{"compound": "Ca₂Au₅Ge₂", "space_group": "P4/mmm, No. 123", "method": "DFT (r2SCAN)", "formation energy per atom [eV/atom]": -0.49}
{"compound": "Cs2AgYCl6", "space_group": "Fm-3m", "method": "r²SCAN+rVV10", "ΔE_hull [meV/atom]": 0.0, "cohesion energy [eV/atom]": 3.93, "density [g/cm^3]": 3.74}